LaPdAs [P63/mmc] was studied in r²SCAN, where its Re(ε) at 633 nm equals 7.7 and its ε<sub>2</sub> at 633 nm equals 22.
CaLaMg<sub>2</sub>Sn<sub>2</sub> [P-3m1, No. 164] was studied in r²SCAN, where its Re(ε) at 633 nm equals 5.9 and its ε<sub>2</sub> at 633 nm equals 19.